In experiments on Zr3N4 (cubic Th3P4 type, I-43d), the band gap is 1.6 eV (direct; spectroscopy combined with theory, soft X-ray spectroscopy). With HSEsol, we obtain for Zr3N4 in R-3m a calculated direct gap E_g,dir of 2.024 eV.